Calculated properties

Q: What does GGA-PBEsol give for B2AsSb [R3m] (at 8 GPa)?
A: The calculated electronic band gap is 0.5 eV.

Task: estimate the HSE06@PBE result for cubic ZnSe (+2% axial strain along [001] at fixed cross-section).
Answer: calculated electronic band gap 2.2 eV
When ZnSe (F-43m) is measured, the band gap is 2.7 eV (p-type).

Task: estimate the r²SCAN result for Zr3WN4 [Pm-3m].
Answer: calculated electronic band gap 0.0 eV

Task: estimate the HSE06@PBE result for Na2HF [P4/mmm].
Answer: calculated electronic band gap 4.7 eV

Task: estimate the HSE result for cubic ZrOS.
Answer: calculated electronic band gap 3.6 eV

Task: estimate the LDA result for ordered Sc0.5In0.5N [R3m] (under biaxial strain of +1.6% in the (0001) plane).
Answer: calculated electronic band gap 1.3 eV

Task: estimate the PBE0@PBE result for MgCN2 [R-3m].
Answer: calculated electronic band gap 5.8 eV

Q: What does RPBE give for Mo3Ir [P-6m2]?
A: The calculated electronic band gap is 0.0 eV.
In experiments on Mo3Ir (Pm-3n), the band gap is 0 eV (a metal, no gap).